Computed values

Calculations on Pt2Ni3Pb4 in P3m1 with DFT-r2SCAN yield a volume of 19.0 Å³ per atom.
With HSE06+BSE, we obtain for thortveitite-type indium disilicate (-4.5% equibiaxial strain in (010), other strain components zero) a refractive index at 589 nm with excitons of 1.828.
With DFT-r2SCAN, we obtain for tetragonal PbRb2Br2I2 in I4/mmm an energy of formation of -1.57 eV per atom.
With DFT-PBEsol, we obtain for trigonal Zn2Mg4Ba3Sb6 in P31m (-2.4% [11-20] uniaxial strain, lateral dimensions fixed) a computed band gap of 0.43 eV.
With DFT-r2SCAN, we obtain for trigonal Ni2Pt7 in P-31m (FM) a density of states within about 0.4 eV of the Fermi level of 0.925 states/eV per atom, a spin polarisation near the Fermi level of -31.11 % and a largest spin moment on one atom of 1.170 μB.
With HLE17, we obtain for rhombohedral Ru7Mo6 in R-3m a density of states within about 0.4 eV of the Fermi level of 1.208 states/eV per atom.
With DFT-HSE06, we obtain for Bi2Se3 in P-421c an onset of strong absorption (10 per μm) of 2.070 eV, a reflectance at 589 nm of 43.16 %, a refractive index at 589 nm of 4.753, an extinction coefficient at 589 nm of 0.592, a refractive index at 193 nm of 0.914 and an extinction coefficient at 193 nm of 1.922.
With r2SCAN+rVV10, we obtain for rhombohedral GeSi2C2 in R3m a density of states within about 0.2 eV of the Fermi level of 0.109 states/eV per atom.